First-principles data

Ca₂Al₃Si₄ (calcium aluminum silicide) in Cmc2₁, (001) surface, half a plane of Ca termination above Al by r2SCAN → work function Φ 3.47 eV
LaIrSiN in P4/nmm, (101) surface, ending in La over Ir by r2SCAN → work function Φ 2.47 eV
Zr₆MnSe₂ (zirconium manganese selenide) in P6̄2m, (0001) surface, Zr₃Mn termination above Zr₃Se₂ by r2SCAN → work function Φ 3.67 eV
Th-Ag compound Th₂Ag in I4/mcm, (211) surface, Ag termination above Th by r2SCAN → work function Φ 3.46 eV
epsilon-Ag₃Sn(010) surface, AgSn termination above 2 Ag by r2SCAN → work function Φ 4.31 eV
Sr-Au-Sn compound SrAu₂Sn₂ in P4/nmm, (001) surface, half a plane of Au termination above Sr by r2SCAN → work function Φ 3.52 eV
Mg-Ag-Zn compound Mg₈AgZn₂ in C2/m, (100) surface, Mg termination above Ag by r2SCAN → work function Φ 3.67 eV
C36 Laves phase HfZn₂(0001) surface, 3 Zn termination above Hf and Zn by r2SCAN → work function Φ 4.72 eV
Pt2CuZn in I4/mmm, (101) surface, ending in Zn over Pt by r2SCAN → work function Φ 4.45 eV
SrCu₂GeSi(101) surface in I4mm, Sr termination above Cu and Si by r2SCAN → work function Φ 1.82 eV
V₂CP MAX phase(0001) surface, half a plane of P termination above V by r2SCAN → work function Φ 5.59 eV
FeCoP (iron cobalt phosphide) in Pnma, (100) surface, Fe termination above Co by r2SCAN → work function Φ 4.08 eV
Ni₇Si₈ (nickel silicide) in P2/m, (001) surface, Si termination above 2 Ni by r2SCAN → work function Φ 4.77 eV
Tm-Ni-Al compound TmNi₂Al₃ in P6/mmm, (101̄0) surface, Ni termination above Tm by r2SCAN → work function Φ 3.47 eV
Ho-Ni-Sn compound Ho₆Ni₂Sn in Immm, (100) surface, Ho termination above Ho and Ho₂Ni₂Sn by r2SCAN → work function Φ 2.91 eV
Y-Ru-Al compound Y₃Ru₄Al₁₂ in P6₃/mmc, (101̄0) surface, 4 Al termination above Y by r2SCAN → work function Φ 4.05 eV